When the reaction O-[C6H15Si]* + HfCl4 → O-HfCl3* + [C6H15Si]Cl at a full inhibitor layer of butyl(dimethylamino)dimethylsilane (bound by SiMe2(nBu)(NMe2) + H* → SiC6H15* + C2H7N; 2.5 per nm²) on a-HfO2 with an OH site density of 6.7 sites/nm² (1.19 nm² periodic slab model) is calculated with ωB97M-V//r2SCAN+rVV10 (remark: not checked against measurements; one patch of a glass that a learned potential made), the transition-state energy relative to the separated reactants is 1.28 eV, the activation barrier relative to the adsorbed state is 1.84 eV, the E(adsorbed products) − E(separated reactants) is -0.52 eV and the reaction energy from the separated reactants to the separated products is -0.15 eV. When the reaction HfCp2Cl2 → Hf(C5H5)2Cl* + Cl* (HfCp2Cl2 = dichlorobis(cyclopentadienyl)hafnium) at a full inhibitor layer of aniline (bound by aniline → C6H6N* + ½ H2; 2.7 per nm²) on W(110) (clean surface) (1.48 nm² periodic slab model) is calculated with rev-vdW-DF2//r2SCAN+rVV10 (remark: not checked against measurements; the top may be a constrained point on the way into the layer), the transition-state energy relative to the separated reactants is -0.54 eV. When the reaction HfCp(NMe2)3 → C11H22HfN3* + H* (by C-H scission; HfCp(NMe2)3 = (cyclopentadienyl)tris(dimethylamido)hafnium) at a full inhibitor layer of octylphosphonic acid (bound by OctPO3H2 → PC8H18O3* + ½ H2; 5.7 per nm²) on Ru(0001) (clean surface) (1.57 nm² periodic slab model) is calculated with rev-vdW-DF2//r2SCAN+rVV10 (remark: not checked against measurements; a structure isn't fully relaxed; a surface atom is drawn up, over an unknown barrier; from a constrained structure, not a true saddle), the transition-state energy relative to the separated reactants is 8.65 eV, the activation barrier relative to the adsorbed state is 9.08 eV and the TS energy on the inhibited surface relative to that on the uninhibited surface, each at its best site is 10.98 eV.